| Crystal | Symmetry | System | Method | Lattice constant a [Å] | Lattice constant c [Å] | Mean distance from the doped site to its 6 nearest neighbours [Å] | Change in volume per atom [%] |
|---|---|---|---|---|---|---|---|
| TiMoN2 | P3m1 | P substituting for N (site 4 of 4), 25% P | PBE | 2.956 | 11.66 | 2.460 | 10.84 |